Calculated properties

At the HSE06 hybrid DFT level, TlCrGe2Cl8 in P-3 shows a theoretical band gap of 3.07 eV.